| Crystal | Space group | System | Functional | Remark | Result |
|---|---|---|---|---|---|
| hydrogen-terminated Si(001)-2×1 surface | - | neutral C atom on Si's site, 2.36 nm² cell | r2SCAN+rVV10 | this method missed its lab check | surface-layer segregation energy, referenced to the ninth layer, negative if favourable -0.94 eV; second-layer (first subsurface layer) segregation energy, referenced to the ninth layer, negative if favourable -0.49 eV; segregation energy from layer 9 to layer 3 (between dimer rows), negative if favorable 0.44 eV; energy of the atom in the third layer under a dimer row relative to the ninth layer -0.60 eV; segregation energy from layer 9 to layer 4 (between dimer rows), negative if favorable 0.28 eV; ΔE_seg (L9 → L4, sub-dimer-row site), <0 favourable -0.44 eV |
| SiF2(ads) on Mo(110) | - | - | r2SCAN+rVV10//rev-vdW-DF2 | the same calculation in rev-vdW-DF2 missed its lab check | adsorption energy, with more negative values meaning stronger binding -2.89 eV; formation energy E_f with respect to gaseous HF, SiH4 and H2 -3.75 eV |
| cubic yttrium sesquioxide | Ia-3 | point defect N_O, charge 0, spin 1/2, about C1 symmetry, nucleus: Y with 5 O at 2.26 to 2.32 Å and 1 N at 2.29 Å, 2.29 Å from the atom with the most spin | r2SCAN on HSE06 geometries | - | N↑ − N↓ in the atom's Voronoi cell -0.008 electrons |
| Ag(111) (clean surface) | - | ordered monolayer of the carboxylic acid C13H26O2 (R-COOH → RCOO* + ½ H2, R = dodecyl), 4.63 molecules per nm², 1 per cell | r2SCAN+rVV10 on rev-vdW-DF2 geometries | this kind of calculation missed its lab check; such changes were mostly too negative | overlayer-induced change in work function ΔW -0.54 eV |
| anatase TiO2 supercell of 8 formula units with 1 Ti replaced by Lu and 1 H added interstitially | - | lowest arrangement found, stress-free | DFT (PBEsol) | the same calculation in r2SCAN+rVV10 missed its lab check; these methods wrongly put other TiO2 phases below rutile | energy relative to rutile -34.9 meV per formula unit |
| C2H2 adsorbed on Ni/Si-terminated NiSi(111) | - | - | RPBE//rev-vdW-DF2 | the same calculation in rev-vdW-DF2 missed its lab check on binding energies | ΔG of adsorption at 200 °C and a pressure of 10 Pa, harmonic adsorbate model -0.93 eV; ΔG of adsorption at 300 °C and a pressure of 10 Pa, harmonic adsorbate model -0.67 eV; ΔG of adsorption at 400 °C and a pressure of 10 Pa, harmonic adsorbate model -0.40 eV |
| Zr-Rh compound Zr2Rh | I4/mcm | r2SCAN structure | HSE06 + Boltzmann transport with a constant mean free path | not checked against measurements; the lattice has imaginary phonons at 295 K in one or more functionals | [ρ(B) − ρ(0)]/ρ(0) (orbital, B ⊥ J, mean of three axes, Bλ = 100 T nm) 1.8 %; [ρ(B) − ρ(0)]/ρ(0) (orbital, B ⊥ J, mean of three axes, Bλ = 1000 T nm) 51 %; longitudinal Lorentz-force magnetoresistance Δρ/ρ_0 (three-axis mean, B × mean free path = 100 T nm) 0.85 %; longitudinal Lorentz-force magnetoresistance Δρ/ρ_0 (three-axis mean, B × mean free path = 1000 T nm) 17 % |
| β-trisilicon tetranitride | - | point defect C_i, charge +3, Cs symmetry | RPBE at r2SCAN's lattice | - | average C–N bond length over 3 bonds to the defect C 1.440 Å |